* SrTeO4 [I41/a]: HSE06 calculated VBM–CBM gap 4.34 eV